the hexagonal GaS(0001)/cubic HfO<sub>2</sub>(111) interface, coincidence cell 2 was studied in r²SCAN+rVV10, where its work per unit area to separate the interface into two free surfaces equals 0.285 J m⁻², its minimum atom–atom distance between film and substrate equals 3.08 Å and its interfacial dipole equals -0.0891 eV.
a film of orthorhombic perovskite LaCrO3(100) on orthorhombic LaRhO3(100) was studied in r²SCAN+rVV10, where its work per unit area to separate the interface into two free surfaces equals 3.55 J m⁻², its minimum atom–atom distance between film and substrate equals 1.98 Å and its interfacial dipole equals 0.195 eV.
the face-centered cubic Au(100)/cubic ZrC(100) interface was studied in r²SCAN+rVV10, where its work per unit area to separate the interface into two free surfaces equals 2.45 J m⁻², its minimum atom–atom distance between film and substrate equals 2.15 Å and its contact potential V<sub>c</sub> equals 1.01 eV.
the Hf-terminated SrHfO<sub>3</sub>(101)–Ti(0001) interface was studied in r²SCAN+rVV10 (remark: this method failed a lab check: a work of adhesion's change between two substrates), where its reversible work per unit area to separate the interface into two free surfaces equals 2.20 J m⁻², its W<sub>ad</sub> (capped at 2γ_metal) equals 2.20 J m⁻² and its wetting angle equals 95.0 deg.
Within r²SCAN+rVV10, the hexagonal GaS(0001)/trigonal La<sub>2</sub>O<sub>3</sub>(0001) interface is found to have a work per unit area to separate the interface into two free surfaces of 0.302 J m⁻², a minimum atom–atom distance between film and substrate of 3.11 Å and an interfacial dipole of -0.0646 eV.
Fm-3m Cu(111) on Pm-3m TmAu(111) was studied in r²SCAN+rVV10, where its work per unit area to separate the interface into two free surfaces equals 2.68 J m⁻², its minimum atom–atom distance between film and substrate equals 2.59 Å and its contact potential V<sub>c</sub> equals 1.30 eV.
Within r²SCAN+rVV10, the cubic ScN(100)/hexagonal ZnO(10-10) interface is found to have a work per unit area to separate the interface into two free surfaces of 1.39 J m⁻², a minimum atom–atom distance between film and substrate of 2.10 Å and an interfacial dipole of -1.10 eV.
Within r²SCAN+rVV10, the α-CaF<sub>2</sub>(111)/tetragonal BaO<sub>2</sub>(110) interface, coincidence cell 3 is found to have a work per unit area to separate the interface into two free surfaces of 0.458 J m⁻², a minimum atom–atom distance between film and substrate of 2.46 Å and an interfacial dipole of 1.16 eV.
Within r²SCAN+rVV10, I41/amd TaBO4(100) on I41/amd NbBO4(100) is found to have a work per unit area to separate the interface into two free surfaces of 3.24 J m⁻², a minimum atom–atom distance between film and substrate of 2.04 Å and an interfacial dipole of 0.0620 eV.
Within r²SCAN+rVV10, the face-centered cubic Pt(100)/monoclinic Ga<sub>2</sub>O<sub>3</sub>(100) interface, coincidence cell 2 (remark: this method failed a lab check: work of separation) is found to have a work per unit area to separate the interface into two free surfaces of 1.00 J m⁻².
Within r²SCAN+rVV10, the tetragonal Zr<sub>3</sub>GeO<sub>8</sub>(001)/rhombohedral Cs<sub>2</sub>O(0001) interface is found to have a work per unit area to separate the interface into two free surfaces of 0.364 J m⁻² and a minimum atom–atom distance between film and substrate of 3.29 Å.
Fm-3m CdF2(110) on I-42d CuGaS2(101), fit 2 was studied in r²SCAN+rVV10, where its work per unit area to separate the interface into two free surfaces equals 0.979 J m⁻², its minimum atom–atom distance between film and substrate equals 1.86 Å and its interfacial dipole equals -1.21 eV.